Calculated properties

At the r2SCAN+rVV10 level, a (211) slab of La3Se4 [No. 220] (outermost layer a half layer of Se, subsurface Se and La) shows a work function of 3.47 eV.
According to HSE06, the (01-12) surface of V2Fe3Ge2 [R3m] (ending in Fe over 2 Ge, from the bulk band edges) has an ionization potential of 4.85 eV.
At the r2SCAN+U level, a (101) slab of Cs2V5O13 [No. 107] (outermost layer a half layer of O, subsurface 2 O and V, from the bulk band edges) shows an ionization potential of 6.82 eV.
According to r2SCAN with HSE06 band edges, europium incorporated on the aluminum sublattice (EuAl) in aluminum nitride (AlN) [No. 136] has a transition level above valence band (+1/0) of 0.76 eV, a transition level below conduction band (+1/0) of 4.44 eV, a transition level above valence band (0/-1) of 3.51 eV and a transition level below conduction band (0/-1) of 1.69 eV.
At the r2SCAN+rVV10 level, a (11-20) slab of CdIn4P4Se [No. 160] (outermost layer CdIn4P4Se, subsurface CdIn4P4Se) shows a tensile surface stress averaged over directions of 0.5 N/m.
According to r2SCAN, a (10-1) slab of Ba2YAlO5 [No. 14] (outermost layer a half layer of Ba, subsurface Ba, O, O, YO2, Al2O2, YO2, O, O, Ba and 2 Ba) has a surface energy of 0.95 J/m².
According to r2SCAN+rVV10, CrNbSe5 [No. 11] has a layer net moment of 2.82 μB per formula unit, a layer thickness between outermost nuclei of 7.71 Å, a layer spacing in the crystal of 8.17 Å and a shortest contact between layers of 3.14 Å.
At the r2SCAN+rVV10 level, YbPdBi [F-43m] shows a nearest neighbours (Pd–Bi) of 2.88 Å and a nearest neighbours (Yb–Pd) of 2.88 Å.